Ag3Cd3Ga11Te20 (R3) / Boltzmann equation in r²SCAN+rVV10 / relative coherence contribution to the lattice thermal conductivity at 300 K (dispersion-corrected r2SCAN) 11 % / ratio of maximum to minimum directional lattice thermal conductivity at 300 K from the Boltzmann transport equation with the r2SCAN functional 1.07 / minimum over directions of the lattice thermal conductivity κl at 300 K from r2SCAN Boltzmann transport 0.93 W/mK / average frequency-normalised phonon broadening at 300 K from r2SCAN including dispersion interactions 2.4 % / Tr(κL)/3 at 300 K from DFT (r2SCAN) and the Boltzmann transport equation 0.95 W/mK
AgCuGa2Te2Se2 (C2) / Boltzmann equation in r²SCAN+rVV10 / relative coherence contribution to the lattice thermal conductivity at 300 K (dispersion-corrected r2SCAN) 4.00 % / ratio of maximum to minimum directional lattice thermal conductivity at 300 K from the Boltzmann transport equation with the r2SCAN functional 1.31 / minimum over directions of the lattice thermal conductivity κl at 300 K from r2SCAN Boltzmann transport 1.92 W/mK / average frequency-normalised phonon broadening at 300 K from r2SCAN including dispersion interactions 3.0 % / Tr(κL)/3 at 300 K from DFT (r2SCAN) and the Boltzmann transport equation 2.21 W/mK